DFT results

Task: estimate the r2SCAN meta-GGA result for AgPt2S4 [Fd-3m].
Answer: bare Drude plasma energy 3.13 eV, lowest-energy plasmon 1.20 eV, photon-energy span of the clear window above the plasmon 0.00 eV, solar absorptivity of the opaque material 60 %, luminous transmittance T_lum for a 10 nm thin film 33 % and average interband contribution to Im(ε) in the 800–2500 nm range 6.4